DFT results

N on O's site in amorphous In-Ga-Zn oxide (In:Ga:Zn = 1:1:2), at an O site originally bonded to Zn at 1.94 Å, Zn at 2.00 Å, In at 2.12 Å, Ga at 2.14 Å by HSE06 hybrid DFT (remark: a learned potential made the glass; not checked against measurements, and a related check on crystals missed; the RPA puts such levels lower in energy; one site in one model) → (−/+) defect level below the bottom of the conduction band 1.33 eV
single O2 molecule in an interstitial position in low-density (4.75 g/cm³) amorphous InGaZnO4, site bordering a void, geometry at charge 0: spin-triplet O2, both O atoms without metal bonds by r2SCAN meta-GGA (remark: a learned potential made the glass; not checked against measurements, and a related check on crystals missed; one site in one model; in a larger cell the conduction band may take its electrons) → (2−/0) defect level below the bottom of the conduction band -0.16 eV, (2−/−) defect level below the bottom of the conduction band -0.34 eV
F on O's site in amorphous In-Ga-Zn oxide (In:Ga:Zn = 1:4:1), at an O site originally bonded to Ga at 1.82 Å, Zn at 1.96 Å, In at 2.08 Å by r2SCAN meta-GGA (remark: a learned potential made the glass; not checked against measurements; one site in one model) → (−/+) defect level below the bottom of the conduction band -0.50 eV
interstitial O in amorphous In-Ga oxide (In:Ga = 3:1), at a site where it rests at charge 0 as a peroxide ion, with O bonded to In at 2.12 Å, In at 2.24 Å, and O bonded to In at 2.20 Å, In at 2.28 Å by r2SCAN meta-GGA (remark: a learned potential made the glass; not checked against measurements, and a related check on crystals missed; a single hole may be bound too weakly; one site in one model) → (−/0) defect level below the bottom of the conduction band 0.22 eV, (2−/−) defect level below the bottom of the conduction band 0.55 eV, (−/0) defect level above the top of the valence band 1.08 eV, (2−/−) defect level above the top of the valence band 0.74 eV
interstitial O in amorphous Ga2O3, at a site where it rests at charge 0 as a peroxide ion, with O bonded to Ga at 2.14 Å, Ga at 2.16 Å, and O bonded to Ga at 1.84 Å by DD-PBE0 (remark: a learned potential made the glass; not checked against measurements, and a related check on crystals missed; one site in one model) → (2−/0) defect level below the bottom of the conduction band 2.26 eV, (2−/0) defect level above the top of the valence band 2.66 eV
fluorine substituting for oxygen in amorphous gallium zinc oxide with Ga:Zn = 1:5, site: O, original bonds: O–Ga 1.80 Å, O–Ga 1.82 Å, O–Zn 1.96 Å by HISS (remark: a learned potential made the glass; not checked against measurements; one site in one model; the ion has left its site, so it's more like an interstitial near a neutral vacancy; a lower form of another sort isn't counted) → (−/+) defect level below the bottom of the conduction band 0.21 eV
fluorine substituting for oxygen in amorphous indium gallium oxide with In:Ga = 1:1, first shell of the O site before the defect is introduced: Ga at 1.83 Å, In at 2.09 and 2.10 Å by HSE06 (relaxed in HSE06) (remark: a learned potential made the glass; not checked against measurements; one site in one model; the ion has left its site, so it's more like an interstitial near a neutral vacancy) → (−/+) defect level below the bottom of the conduction band -0.61 eV
+2 charge state of the peroxide created when holes self-trap in amorphous 3:1:1 In-Ga-Zn oxide, on atoms within a few Å of an O site at the top of the valence band, originally bonded to Zn at 1.98 Å, Ga at 2.01 Å, In at 2.14 Å, In at 2.27 Å by DD-PBE0 (remark: a learned potential made the glass; not checked against measurements, and a related check on crystals missed; one site in one model) → (0/2+) defect level below the bottom of the conduction band 1.62 eV, (0/2+) defect level above the top of the valence band 1.29 eV
N_O in amorphous In-Ga-Zn-O (In:Ga:Zn = 2:2:1), first shell of the O site before the defect is introduced: Ga at 1.89 Å, In at 2.08 and 2.09 Å by HISS (remark: a learned potential made the glass; not checked against measurements, and a related check on crystals missed; one site in one model) → (−/+) defect level below the bottom of the conduction band 0.92 eV, (−/+) defect level above the top of the valence band 2.59 eV
N_O in amorphous In-Ga-Zn-O (In:Ga:Zn = 5:1:6), on the oxygen site formerly bound to zinc at 1.99 and 2.12 Å and to indium at 2.05 and 2.31 Å by r2SCAN meta-GGA (remark: a learned potential made the glass; not checked against measurements, and a related check on crystals missed; a single hole may be bound too weakly; one site in one model; in a larger cell the conduction band may take its electrons) → (−/0) defect level below the bottom of the conduction band -0.34 eV, (−/0) defect level above the top of the valence band 1.45 eV
O2_i molecule in a-In-Ga-Zn-O at an In:Ga:Zn atomic ratio of 2:1:2, site next to a void, relaxing at q = 0 to triplet O2 with one O–Zn bond of 2.32 Å and no metal bond on the other O by HSE06 (relaxed in HSE06) (remark: a learned potential made the glass; not checked against measurements, and a related check on crystals missed; one site in one model; includes a lasting rearrangement of the glass) → (−/0) defect level below the bottom of the conduction band 0.72 eV, (2−/−) defect level below the bottom of the conduction band 0.61 eV
interstitial O in a non-crystalline In-Ga-Zn mixed oxide (In:Ga:Zn = 5:1:3 by moles of metal), at a site where it rests at charge 0 as a peroxide ion, with O bonded to In at 2.17 Å, In at 2.21 Å, and O bonded to Zn at 2.00 Å, Zn at 2.07 Å, Zn at 2.19 Å by HSE06 (relaxed in HSE06) (remark: a learned potential made the glass; not checked against measurements, and a related check on crystals missed; one site in one model) → (−/0) defect level below the bottom of the conduction band 0.86 eV, (2−/−) defect level below the bottom of the conduction band 1.07 eV, (2−/0) defect level above the top of the valence band 1.20 eV, (−/0) defect level above the top of the valence band 1.30 eV, (2−/−) defect level above the top of the valence band 1.09 eV